First-principles data

orthorhombic SrLu2S4 (Pnma) / G0W0 with spin-orbit coupling / calculated E_gap: 3.25 eV
LiMgAlMo3O12 (R-3) / r2SCAN with independent particles and HSE06's gap / V-number: 31.5 / spread of the absorption onset energy E_onset between polarisations: 0.03 eV / independent-particle electronic dielectric constant: 3.41 / theoretical maximum solar cell efficiency for a film 500 nm thick: 0.0 % / linear absorption coefficient at a wavelength of 589 nm: 0.00 per μm
Zr2InN MAX phase / phonons alone in r2SCAN, at 300 K / electron MFP at 300 K: 6.5 nm / resistivity due to electron-phonon scattering at 300 K: 30.89 μΩ cm
Li4HgBi3 (P4/mmm), (111) surface / r2SCAN+rVV10 / specific surface energy: 0.53 J m-2